Computed values

Crystal & Space group & Case & expt. & Theory & Remark & Surface energy [J/m²] \\
\hline
cubic MoNiSi(110) & F-43m & 4.0 Å film & - & GGA-PBE & - & 1.71 \\
rock-salt CsCl & Fm-3m & (001) surface, 13.8 Å film & - & GGA-PBE & doubtful: it includes the strain energy of another functional's geometry & 0.08 \\
hexagonal CaCuP(11-20) & P6_3/mmc & 6.0 Å film & - & PET-MAD-S 1.6 (machine-learned potential) & - & 1.31 \\
cubic copper (Cu) & Fm-3m & (311) surface plane, 9.7 Å film & Cu (Fm-3m): mean surface energy = 1.7 J/m² (solid-vapor) & PET-MAD-S 1.6 (machine-learned potential) & - & 1.86 \\
W2Si3Ge & Amm2 & (010) surface, 4.6 Å film & - & optB86b-vdW & doubtful: it includes the strain energy of another functional's geometry & 2.31 \\
KF & Fm-3m & (001) surface, 21.2 Å film & - & GGA-PBEsol & - & 0.19 \\
B3AlP2As2 & Cm & (010) surface, 3.4 Å film & - & GGA-PBE & doubtful: it includes the strain energy of another functional's geometry & 0.60 \\
YScInN3 & P3m1 & (11-20) surface, 6.7 Å film & - & GGA-PBE & - & 1.78 \\
tetragonal MoGeSi(110) & I4mm & 7.0 Å film & - & revPBE & doubtful: it includes the strain energy of another functional's geometry & 1.79 \\
trigonal InGaPSb(11-20) & P3m1 & 4.2 Å film & - & GGA-PBEsol & - & 0.46 \\
trigonal lanthanum lutetium oxide (LaLuO3) & P3m1 & (11-20) surface plane, 5.6 Å film & - & GGA-PBE & - & 1.09 \\
trigonal ordered W0.5Mo0.5N(10-10) & P-3m1 & 9.8 Å film & - & r²SCAN & - & 2.02 \\
TiSi & Cmmm & (010) surface, 6.3 Å film & - & GGA-PBE & - & 1.11 \\
hexagonal Li3Ag(0001) & P6_3/mmc & 7.0 Å film & - & PET-OMAD-S (machine-learned potential) & - & 0.60 \\
orthorhombic ordered PtGe0.5Si0.5(010) & Pmc2_1 & 18.0 Å film & - & GGA-PBE & doubtful: it includes the strain energy of another functional's geometry & 1.64 \\
monoclinic Mg2Be4P3N(010) & Cm & 7.0 Å film & - & MACE-MPA-0+D3(BJ) (machine-learned potential) & - & 1.11 \\
layered lithium cobalt oxide(11-20) & R-3m & 8.4 Å film & - & GGA-PBEsol & - & 2.34 \\
tetragonal silver indium selenide(110) & - & 4.3 Å film & - & r²SCAN & - & 0.31 \\
orthorhombic magnesium germanium arsenide (MgGeAs2) & Pna2_1 & (010) surface plane, 4.2 Å film & - & PBE+D3(BJ) & doubtful: it includes the strain energy of another functional's geometry & 0.68 \\
antifluorite rubidium selenide(110) & - & 11.5 Å film & - & PBE+D3 & doubtful: it includes the strain energy of another functional's geometry & 0.31 \\
2H-gallium phosphide(11-20) & - & 3.9 Å film & GaP (F-43m): surface energy = 0.94 J/m² ((110) face, fracture energy, fracture experiments) & SevenNet-l3i5 (machine-learned potential) & - & 0.54 \\
monoclinic ordered Hf0.5Ti0.5O2(001) & C2/m & 6.5 Å film & - & CHGNet 0.3.0+D3(BJ) (machine-learned potential) & - & 0.67 \\
tetragonal CaPd2As2(100) & I4/mmm & 8.7 Å film & - & RPBE & doubtful: it includes the strain energy of another functional's geometry & 0.61 \\
orthorhombic ordered CdS0.5Se0.5(010) & Pmc2_1 & 21.9 Å film & - & PBEsol+D3(BJ) & doubtful: it includes the strain energy of another functional's geometry & 0.59 \\
BaCuInH6 & F-43m & (110) surface, 10.8 Å film & - & GGA-PBEsol & - & 0.67 \\
orthorhombic germanium telluride (GeTe) & Pnma & (001) surface plane, 4.3 Å film & - & PET-OMat-S (machine-learned potential) & - & 0.14 \\
monoclinic ordered In0.75Al0.25As(010) & Cm & 4.2 Å film & - & DFT-LDA & - & 0.59 \\
trigonal Si3CGe2(11-20) & P3m1 & 7.3 Å film & - & GGA-PBEsol & - & 0.71 \\
Fe3Co2Al & P4/mmm & (110) surface, 3.9 Å film & - & MACE-MPA-0 (machine-learned potential) & - & 1.99 \\
tetragonal BeTa2(101) & I4/mcm & 5.7 Å film & - & PET-OMAD-S (machine-learned potential) & - & 3.00 \\
4H-zinc sulfide(10-10) & - & 16.7 Å film & - & GGA-PBE & - & 0.52 \\
monoclinic Na2LiRh3O6(010) & C2/m & 9.4 Å film & - & revPBE & doubtful: it includes the strain energy of another functional's geometry & 1.54 \\